When a polar orthorhombic Hf₀.₅Zr₀.₅O₂(111) thin film (space group Pca2_1) with iridium (111) top and bottom electrodes shorted together (6 cation planes thick, ordered alloy, fcc Ir strained to fit the film, abrupt single-domain model, polarization counted from cubic fluorite, with 1/2 O added for each outermost cation at its top interface, at the bottom electrode) is calculated with RPBE on r2SCAN+rVV10 geometries (remark: the same calculation in r2SCAN+rVV10 missed its lab check; includes any change in the interface's bonding), the change in the electron barrier on polarization switching (pointing away from the electrode minus toward it) is -0.11 eV.